Computed values

When trigonal V2Mn3Ga(10-13) surface in P-3m1, trigonal is calculated with DFT-r2SCAN, the work function is 4.47 eV.